1. β-Si3N4 (0001) facet functionalized with NH2 at 6.0/nm² and NH at 6.0/nm², Si atom (in a molecule with no bond to the surface; bonded to 3 O and C) of intact adsorbed Si(nPr)(OMe)3, at a coverage of 0.67/nm²: PBEsol ΔSCF on r2SCAN+rVV10 geometries (remark: its lab check passed, but had no case like this) Si 2p3/2 binding energy (referenced to the vacuum level of the adsorbate-free surface, calibrated to one measured line) 106.51 eV, Si 2p3/2 chemical shift referenced to the substrate's own Si 2p3/2 line 1.96 eV
2. dehydrated a-SiO2 (strained, exposed Si sites, 1.4 free OH nm⁻²), surface Si atom (bonded to 4 O, and to N of the adsorbate; 1.4 Å below the adsorbate-free surface's top heavy atom) beside intact adsorbed ZrCp(NMe2)3, at a coverage of 0.69/nm²: r2SCAN ΔSCF on r2SCAN+rVV10 geometries (remark: its lab check passed, but had no case like this; one small patch, and a learned potential made the glass; the surface is metastable, as it has a lower form; partly dissociated, with a bond stretched by over 18%; at best metastable, as a reacted form is lower) Si 2p3/2 binding energy (referenced to the vacuum level of the adsorbate-free surface, calibrated to one measured line) 108.94 eV, Si 2p3/2 chemical shift referenced to the substrate's own Si 2p3/2 line 0.13 eV, Si 2p3/2 XPS shift due to initial-state effects, measured from the substrate's own peak 0.64 eV, Si 2p3/2 final-state shift vs. the substrate line -0.51 eV